r²SCAN predicts that AuSnTi2 (space group P4/mmm) has a mean atomic volume of 18.0 Å³/atom.